First-principles data

Ruddlesden-Popper Sr3Ti2O7 with 2 La for Sr and 2 Sc for Ti in 2 formula units, lowest arrangement found, stress-free, space group P-1; r2SCAN+rVV10 (remark: not checked against measurements); mean bond length of Sc 2.072 Å; shortest bond of Sc 2.052 Å; effective coordination number of Sc 5.9; largest displacement of Sc from its ideal site 0.03 Å; largest displacement of O from its ideal site 0.35 Å
Sc-substituted rutile TiO2 (8-f.u. supercell, 4 Sc_Ti, 2 oxygen vacancies), stress-free P1 structure, lowest-energy arrangement identified; PBEsol (remark: not checked against measurements; the rutile cell is probably only metastable); mean bond length of Sc 2.083 Å; shortest bond of Sc 1.926 Å; effective coordination number of Sc 5.5; largest displacement of Sc from its ideal site 1.03 Å; mean bond length of Ti 1.903 Å; shortest bond of Ti 1.761 Å
α-PbO2-structured TiO2 with 4 Sc_Ti and 4 Sb_Ti substitutions in 8 formula units, lowest in energy of the arrangements tried, relaxed to σ_ij = 0, P2/c space group; r2SCAN+rVV10 (remark: not checked against measurements; the α-PbO2-type cell's phonons weren't tested); mean bond length of Sc 2.104 Å; effective coordination number of Sc 6; mean bond length of Sb 1.990 Å; effective coordination number of Sb 5.9